Computed values

When the dissociation of Ru(acac)3* into Ru(acac)2* and acac* on Ru(0001) with 15.7 preadsorbed Zn atoms per nm² (1.59 nm² cell, acac: acetylacetonate) is calculated with optB88-vdW//rev-vdW-DF2 (remark: the same calculation in rev-vdW-DF2 missed its lab check on clean surfaces' barriers; DFT didn't follow the whole path), the intrinsic activation energy of the surface step, from the adsorbed reactant is 0.59 eV and the ETS − E(gas-phase reactant) is -0.17 eV. When BH3* → BH2* + H* on Rh(211) precovered with 5.6 Cl/nm² (1.07 nm² cell) is calculated with r2SCAN+rVV10//rev-vdW-DF2 (remark: the same calculation in rev-vdW-DF2 missed its lab check on clean surfaces' barriers; the slab's lower magnetic state isn't used), the intrinsic activation energy of the surface step, from the adsorbed reactant is 0.23 eV, the reverse Ea relative to isolated adsorbed products is 0.69 eV and the change in transition-state energy from the clean surface, with both energies relative to the gas is 0.71 eV.